First-principles data

When barium nickel germanide (BaNi₂Ge) (P6₃/mmc) is calculated with PET-OMat-S (machine-learned potential), the energy of formation is -0.4 eV per atom.
When FO₃SeY (P2₁/m) is calculated with r²SCAN, the energy of formation is -2.6 eV per atom.
When NiAgCu4Al2 (R3m) is calculated with SevenNet-0 (machine-learned potential), the energy of formation is -0.2 eV per atom.
We ran rev-vdW-DF2 on a sheet of kermesite (Sb2OS2) (P-1) (1 layer) and found that its energy of formation is -0.6 eV per atom.
When Al₂Ga₂PSb₃ (Pmm2) is calculated with HSE, the energy of formation is -0.3 eV per atom.
When Zn2CdHgTe4 (I-42m) is calculated with SevenNet-0+D3(BJ) (machine-learned potential), the energy of formation is -0.3 eV per atom.
When a two-dimensional (2D) nanosheet of vanadium selenide (V₂Se) (P4/nmm) (1 layer) is calculated with HSE06+D3(BJ) (remark: doubtful: it includes the strain energy of another functional's geometry), the energy of formation is -0.4 eV per atom.
When In₃Sb₂Sc₃Te₄ (P1̄) is calculated with r²SCAN, the energy of formation is -0.8 eV per atom.